First-principles data

r²SCAN+rVV10 predicts that t-phase HfO2 (space group P42/nmc) with 6.25 cation% Si and 6.25 cation% Sn (fully relaxed Hf28Si2Sn2O64 supercell, one special quasi-random structure) (remark: the tetragonal cell is distorted, and is tetragonal only on average) has a mean Bader net atomic charge on silicon of 3.32 e, a mean Bader net atomic charge on hafnium of 2.74 e, a mean Bader net atomic charge on tin of 2.60 e and a mean Bader net atomic charge on oxygen of -1.38 e.
RPBE//r²SCAN+rVV10 gives α-quartz SiO2(0001), 9.7 geminal silanols/nm², after 9.7 OH/nm² were exchanged for Cl (1.44 nm² supercell) (remark: a rebuilt layer, which a real surface needn't reach) a ΔE_vac vs. the unmodified surface (referenced to the potential deep in the slab) of 0.47 eV.
GGA-PBEsol gives AlN with dual cation substitution by Mg (8.33%) and Zr (8.33%) in the layered-hexagonal (h-BN-type) phase, layers held planar (Al40Mg4Zr4N48 SQS supercell, one configuration, coherent with wurtzite (0001) at +2% biaxial strain) (remark: not checked against measurements) a ΔE vs. wurtzite film of 162.4 meV per formula unit.
harmonic transition-state theory on rev-vdW-DF2 gives the reaction Ti(NH3)CpCl* → Ti(NH3)(Cp)* + Cl* on N/Ti-terminated TiN(100) (remark: this method missed its lab check on barriers) a log₁₀ of the forward rate constant k_f (s⁻¹) at 200 °C of 5.2, a log₁₀ of the forward rate constant k_f (s⁻¹) at 300 °C of 6.6 and a log₁₀ of the forward rate constant k_f (s⁻¹) at 400 °C of 7.5.
r²SCAN+rVV10 gives an MFM capacitor at V = 0 (film: Pca21 HfO2 (001), both electrodes: ZrN (111) with N termination) (8 cation layers, rock-salt ZrN strained to match the film, abrupt interfaces, single domain, polarization referenced to cubic fluorite) (remark: the same calculation in HSE06 missed its lab check; the electrode is strained by up to 6.9%; an electrode reconstructed) a hole SBH at the interface on the head side of the polarization vector of 1.04 eV.
GGA-PBEsol gives the band of the bend of OH bonded to Sn (one mode per cell) at the reacting site after the step O-SnMe3* + H2O → O-SnMe2(OH)* + CH4 (earlier: SnMe4 binds at O-H and loses Me as CH4) on amorphous InGaZnO4 surface with 6.9 OH groups per nm² (1.2 nm² surface cell) (remark: not checked against measurements; one small patch, and a learned potential made the glass; another conformer than in r2SCAN+rVV10; the product may have lower forms; rough, from few k-points) an IR band intensity per simulation cell (sum over both field directions parallel to the surface) of 32 km/mol.
r²SCAN+rVV10 gives layered hexagonal (held flat) ZnO with Na on 4.17% of the cation sites and Al on 4.17% of the cation sites (stress-free, one quasi-random Zn44Na2Al2O48 cell) (remark: not checked against measurements) a unit-cell dimension a of 3.418 Å and a c-axis lattice parameter of 4.423 Å.
r²SCAN-D4/SMD//B3LYP-D4 predicts that Si-O scission by HO2⁻(aq) (no O-O scission in the anion, SiO2 modeled as the cluster Si(OSiH3)2(OH)-OH) (3 added explicit waters, c(etchant) = 1 mol/L, associative path instead of the lowest path located) (remark: this method missed its lab check) has an overall free-energy barrier ΔG‡ (25 °C, largest climb from the reactants or any earlier minimum) of 69.5 kJ/mol.
r²SCAN+rVV10 gives polar orthorhombic (Pca21) ZrO2 with Ba on 6.25% of the cation sites and Ta on 12.5% of the cation sites (stress-free, one quasi-random Zr26Ta4Ba2O64 cell) (remark: not checked against measurements) a unit-cell dimension a of 5.304 Å, a unit-cell dimension along the b axis of 5.098 Å and a c-axis lattice parameter of 5.102 Å.
r²SCAN+rVV10 predicts that SiH2Cl2 adsorbed on bare 4H-SiC(11-20) (coverage 0.93 per nm², intact) (remark: this method missed its lab check; at best metastable, as a reacted form is lower in r2SCAN+rVV10) has an E_ad (negative values indicate attraction to the surface) of -0.75 eV.
r²SCAN predicts that the O atom (of those within 4 Å) whose 1s level changes most at an O vacancy holding one H (charge -1; with two electrons trapped on metals) in amorphous Ga-Zn-O with Ga:Zn = 1:1 (remark: such values missed their lab check; a learned potential made the glass; some sites may ionize in a larger cell; some sites aren't minima in HSE06; some sites include a lasting rearrangement of the glass) has a size of the quadrupole coupling C_Q of ¹⁷O, mean over the 3 sites where it's bonded to 3 Ga of 4.98 MHz and a mean absolute nuclear quadrupole coupling constant C_Q of oxygen-17 across the 7 sites bonded to 1 gallium and 2 zinc neighbours of 4.69 MHz.
r²SCAN+rVV10 gives the etch step (*GeI)(*Si)2SiI → (*Si)2SiI2 + *Ge (I moving from its neighbour; once the site has reacted with 1 I2) on Si0.5Ge0.5(100) p(2×2), clean, with buckled (asymmetric) dimers (cell area 1.22 nm²) (remark: its k-points omit Γ, so the gap may be too wide; one random arrangement of the alloy) a computed electronic band gap of the thin slab prior to the step, with surface states included of 0.68 eV.